DFT results

crystal	system	functional	remark	initial-state O 1s binding energy relative to the average for oxygen in the defect-free film [eV]	initial-state O 1s core-level binding energy shift relative to the same atom in the defect-free structure [eV]
non-crystalline In–Ga–Zn oxide with [In]:[Ga]:[Zn] = 1:4:1	O atom (bonded to 3 Ga; 3.91 Å from the defect) at interstitial H (charge +1; as a hydroxyl; nearest metals Ga at 2.4 Å, Ga at 2.4 Å, Zn at 2.4 Å, Ga at 2.8 Å and Zn at 3.1 Å)	r²SCAN	not checked against measurements; a learned potential made the glass; without the cell's charged background, about 0.2 eV higher per unit of positive charge; with the core hole its sign may differ	0.16	0.19
non-crystalline In–Ga–Zn oxide with [In]:[Ga]:[Zn] = 2:1:3	O atom (bonded to 1 In and 2 Zn; 3.20 Å from the defect) at an O vacancy holding one H (charge -1; as H on metal; the missing O was bonded to 1 Ga and 3 Zn; nearest metals Ga at 1.8 Å, Zn at 1.9 Å, Zn at 2.5 Å, Zn at 2.9 Å and Zn at 3.3 Å)	r²SCAN	not checked against measurements; a learned potential made the glass; it may ionize in a larger cell; metals trap two of the electrons, and in HSE06 such forms are almost never as stable as charge +1; without the cell's charged background, about 0.2 eV higher per unit of positive charge; with the core hole its sign may differ	-0.24	-0.05